DFT results

r2SCAN, with faces that a learned potential relaxed and DFT didn't run on Sc3BiN [Cmcm] finished: nanoparticle formation energy ΔEf at a size of 5 nm, using slab models relaxed only with a machine-learned interatomic potential = -1.039 eV atom⁻¹
r2SCAN, with faces that a learned potential relaxed and DFT didn't run on LiZr3Zn2N [Fd-3m] finished: nanoparticle formation energy ΔEf at a size of 5 nm, using slab models relaxed only with a machine-learned interatomic potential = -0.516 eV atom⁻¹
PBEsol, with faces that a learned potential relaxed and DFT didn't run on PtSiS [P213] finished: nanoparticle formation energy ΔEf at a size of 5 nm, using slab models relaxed only with a machine-learned interatomic potential = -0.565 eV atom⁻¹
r2SCAN, with faces that a learned potential relaxed and DFT didn't run on Cs8LaIr7O24 [R-3m] finished: nanoparticle formation energy ΔEf at a size of 5 nm, using slab models relaxed only with a machine-learned interatomic potential = -1.290 eV atom⁻¹
r2SCAN, with faces that a learned potential relaxed and DFT didn't run on Ti4AlPbC2 [P63/mmc], face: (0 0 1) finished: nanoparticle formation energy ΔEf at a size of 5 nm, using slab models relaxed only with a machine-learned interatomic potential = -0.477 eV atom⁻¹
r2SCAN, with faces that a learned potential relaxed and DFT didn't run on NaLiSr4Co16Al12Si4 [P4/mmm] finished: nanoparticle formation energy ΔEf at a size of 5 nm, using slab models relaxed only with a machine-learned interatomic potential = -0.299 eV atom⁻¹
r2SCAN, with faces that a learned potential relaxed and DFT didn't run on Fe3Co2As4 [P42/m] finished: nanoparticle formation energy ΔEf at a size of 5 nm, using slab models relaxed only with a machine-learned interatomic potential = 0.048 eV atom⁻¹
r2SCAN, with faces that a learned potential relaxed and DFT didn't run on dysprosium orthogallate (DyGaO3) [Ia-3] finished: nanoparticle formation energy ΔEf at a size of 5 nm, using slab models relaxed only with a machine-learned interatomic potential = -2.882 eV atom⁻¹
r2SCAN+rVV10, with faces that a learned potential relaxed and DFT didn't run on Na2Zn2Al7P9 [P3m1] finished: nanoparticle formation energy ΔEf at a size of 5 nm, using slab models relaxed only with a machine-learned interatomic potential = -0.493 eV atom⁻¹
r2SCAN+rVV10, with faces that a learned potential relaxed and DFT didn't run on NaN4 [I41/amd], face: (0 0 1) finished: nanoparticle formation energy ΔEf at a size of 5 nm, using slab models relaxed only with a machine-learned interatomic potential = -0.107 eV atom⁻¹
r2SCAN, with faces that a learned potential relaxed and DFT didn't run on Er3Zn6Si2 [R-3m] finished: nanoparticle formation energy ΔEf at a size of 5 nm, using slab models relaxed only with a machine-learned interatomic potential = -0.310 eV atom⁻¹
PBEsol, with faces that a learned potential relaxed and DFT didn't run on ZrSn3O8 [P21212] finished: nanoparticle formation energy ΔEf at a size of 5 nm, using slab models relaxed only with a machine-learned interatomic potential = -1.977 eV atom⁻¹